r2SCAN+rVV10 predicts that the etch step (*O)3Si(OH) + HF(g) + HF(g) → (*O)2SiF(OH) + *OH + HF(g) (HF breaking the Si-O back bond, with a second HF as the proton's relay) on amorphous SiO2 with 4.1 OH per nm² (at a site where one Si atom starts bonded to O at 1.59, O at 1.61, O at 1.64, O at 1.65 Å, 1.45 nm² cell) (remark: this method missed its lab check on barriers; one patch of a glass that a learned potential made; one site of one small amorphous model; the saddle covers only part of the step; the surface is metastable, as it has a lower form) has a reaction barrier with respect to the adsorbed reactant of 1.11 eV, a relative energy of the transition state, with the separated reactants as zero of -0.22 eV and a transition-state energy relative to the adsorbed products of 0.34 eV.

HSE06-D3(BJ)//r2SCAN+rVV10 gives the reaction GeH3SiH3(g) → GeH2SiH3* + H* (dissociative adsorption) at the two atoms of one dimer (bare Si and bare Si) on adsorbate-free Si(001)-(2 × 1) (calculated in a cell of 2.36 square nanometers) (remark: r2SCAN+rVV10 missed its lab check on barriers) a ΔE‡ relative to the adsorbed reactants of 0.32 eV, an energy of the activated complex with the isolated reactants taken as zero of -0.60 eV, an E_a,rev of 2.23 eV and an overall activation energy (maximum energy increase from any state to any later state) of 0.32 eV.